Computed values

According to r²SCAN, ZrCuSn [P63/mmc] has a mean Bader basin volume (Zr) of 15.9 Å³, a mean Bader basin volume (Cu) of 15.8 Å³ and a mean Bader basin volume (Sn) of 24.0 Å³.
At the r²SCAN level, TiNbZn [#42] shows a mean Bader basin volume (Ti) of 12.7 Å³, a mean Bader basin volume (Nb) of 19.1 Å³ and a mean Bader basin volume (Zn) of 17.5 Å³.
At the r²SCAN level, Sc6SnSe5 [#12] shows a mean Bader basin volume (Sc) of 11.7 Å³, a mean Bader basin volume (Sn) of 35.2 Å³ and a mean Bader basin volume (Se) of 29.9 Å³.
At the r²SCAN level, AgMn2Se4 [#10] shows a mean Bader basin volume (Ag) of 19.0 Å³, a mean Bader basin volume (Mn) of 10.8 Å³ and a mean Bader basin volume (Se) of 28.0 Å³.